Computed values

bare amorphous InGaZnO4, In atom (in C4H10In; bonded to 2 C, and to 2 O of the surface) of reacted InEt3 (split into C4H10In (on O) and C2H5 (on In)), coverage 0.86 per nm² by r²SCAN ΔSCF on r²SCAN+rVV10 geometries (remark: its lab check passed, but had no case like this; one small patch, and a learned potential made the glass; other products may be lower) => In 3d5/2 relative binding energy (substrate line set to zero) -0.20 eV, In 3d5/2 CLS in the initial-state approximation, relative to the substrate peak -0.15 eV, final-state contribution to the In 3d5/2 core-level shift relative to the substrate peak -0.05 eV